{"compound": "trigonal In₂CS", "space_group": "P3m1, #156", "system": "+2% (0001) biaxial strain", "method": "GGA-PBEsol", "ΔE vs. the undeformed cell [meV atom⁻¹]": 8.543, "average in-plane stress (σ_xx + σ_yy)/2 (tensile > 0) [GPa]": 3.297}